Calculated properties

formula & symmetry & system & theory & remark & result \\
\hline
clean (0001) surface of cobalt & - & F atom (bonded to 3 Co of the surface) of the adsorbed product of the step MoF6 → MoF5* + F*, coverage 1.19 per nm² & r²SCAN on r²SCAN+rVV10 geometries & the product may have lower forms & Bader charge of F (ground state) -0.69 e; Bader charge of F (with the core hole, counting its charge) -0.04 e; adsorbate's gain of Bader electrons with the core hole (which overstates the charge transfer) 0.45 \\
(0001)-oriented β-Si3N4 with 6.0 NH2 and 6.0 NH surface species per nm² & - & band of the antisymmetric N-H stretch of hydrogen-bonded NH2 bonded to Si (the lower in wavenumber of 2 such; 3 modes per cell) at the reacting site after the step N-MoF5* + N2H4 → N-MoF4(NHNH2)* + HF (earlier: MoF6 binds at N-H and loses F as HF; one surface proton had also moved), 1.5 nm² cell & r²SCAN+rVV10 & not checked against measurements; the product may have lower forms & infrared intensity (per cell, field normal to the surface) 34 km/mol \\
B/P co-doped amorphous silica (3 B and 2 P per 14 Si, Si28B6P4O75 supercell) & - & reaction Si-O + HF → Si-F + H-O of one molecule with one Si-O bond, at one 1.61 Å bond picked for a low product, with the attacked Si bonded to 4 O, and the leaving O to 1 B and 1 Si at an angle of 130° to the bond & r²SCAN+rVV10 & this method missed its lab check on reaction energies; the glass is a bond-switching model & free energy of reaction (each gas at 1 bar, 25 °C) -0.25 eV; free energy of reaction (each gas at 1 bar, 400 °C) 0.30 eV; free energy of reaction (each gas at 1 bar, 900 °C) 1.00 eV \\
beta-Ga2O3 & C2/m & interstitial N, net spin 2 μB at charge +1 and 1 μB at charge 0, in a metastable form at charge +1 & HISS & such values missed their lab check & emission width at 0 K (electron capture at charge +1) 0.65 eV \\
TaSi2 & P6_222, no. 180 & interstitial Ta (Ta_i) & RPBE + transition-state theory with r²SCAN vibrations & the same calculation in r2SCAN missed its lab check on diffusion in compounds; a lower path may exist & log10 of the defect's own diffusion coefficient in cm²/s at 300 °C (along c) -8.2 \\
Cl/W2N(001) (single adatom, clean surface, tetragonal β-Mo2N structure type) & - & - & rev-vdW-DF2 & not checked against measurements; the surface is metastable, as it has a lower form & adsorption energy from the free atom (negative if bound) -4.218 eV \\
an isolated pair of neutral N and Se atoms & - & lowest electronic state found, head-on collision, by centre-of-mass energy & scalar-relativistic PBE0 & not checked against measurements & distance of closest approach (at 1000 eV) 0.3933 Å; distance of closest approach (at 3000 eV) 0.2474 Å \\
dissociation of an isolated CF3CH2I molecule into CF3CHI and H⁻ upon capture of a free electron & - & parent molecule: 1,1,1-trifluoro-2-iodoethane & ωB97M-V//ωB97X-D3(BJ) & not checked against measurements & thermochemical threshold energy at 0 K 3.50 eV \\